NiCu2, (111)-oriented slab, ~13 Å thick, outermost Cu replaced by V / DFT (PBE) / DOS within ~0.2 eV of EF: 0.809 states/eV per atom / spin polarisation near the Fermi level: 41.92 % / maximum atom-resolved spin moment: 1.815 μB
NaMnSb(100) in P4/nmm, No. 129, 4.3 Å thick film / DFT (PBEsol) (remark: not the ground state) / DOS within ~0.2 eV of EF: 0.637 states/eV per atom / spin polarisation near the Fermi level: 12.55 % / maximum atom-resolved spin moment: 3.462 μB
ZrOs2 in P63/mmc, (10-10) surface, 13.4 Å film / r2SCAN meta-GGA / DOS within ~0.2 eV of EF: 1.051 states/eV per atom
Ru3Rh4(100) in C2/m, No. 12, 8.9 Å thick film / DFT-LDA / DOS within ~0.2 eV of EF: 1.402 states/eV per atom
Hf5CN4 in I4/m, No. 87 / r2SCAN meta-GGA / DOS within ~0.2 eV of EF: 0.262 states/eV per atom
NbO2 in P6_3/mmc, No. 194, two-dimensional (2D) nanosheet, 3L / LDA (VWN) / DOS within ~0.2 eV of EF: 0.723 states/eV per atom
TiMnSi2(100) in Pmn2_1, No. 31, 7.5 Å thick film / DFT (PBEsol) / DOS within ~0.2 eV of EF: 0.770 states/eV per atom / spin polarisation near the Fermi level: -19.73 % / maximum atom-resolved spin moment: 1.866 μB
NiAl4(10-11) in R-3m, No. 166, 9.8 Å thick film / DFT-LDA / DOS within ~0.2 eV of EF: 0.455 states/eV per atom
GaSn(100) in I-4m2, No. 119, 13.9 Å thick film / DFT (PBE) / DOS within ~0.2 eV of EF: 0.354 states/eV per atom
W2Mo in Fmmm, No. 69 / PW91+SOC / DOS within ~0.2 eV of EF: 0.516 states/eV per atom / mean magnitude of the group velocity on the Fermi surface: 6.958 10⁵ m/s
trigonal Ti2C(11-20) in R-3m, No. 166, 6.1 Å thick film / DFT-LDA / DOS within ~0.2 eV of EF: 1.266 states/eV per atom
rock-salt NbC in Fm-3m, (001) surface, 11.1 Å film / RPBE / DOS within ~0.2 eV of EF: 0.356 states/eV per atom
LaHg2(11-20) in P6/mmm, No. 191, 7.5 Å thick film / r2SCAN+D4 / DOS within ~0.2 eV of EF: 0.840 states/eV per atom
Ru2IrCo(100) in I4/mmm, No. 139, 5.6 Å thick film / DFT (PBE) / DOS within ~0.2 eV of EF: 1.780 states/eV per atom
ZrAl3, (100)-oriented slab, ~8 Å thick, outermost Al replaced by Ag / DFT (PBE) / DOS within ~0.2 eV of EF: 0.735 states/eV per atom
hcp Rh in P6_3/mmc, No. 194 / r2SCAN meta-GGA / DOS within ~0.2 eV of EF: 1.568 states/eV per atom / mean magnitude of the group velocity on the Fermi surface: 4.268 10⁵ m/s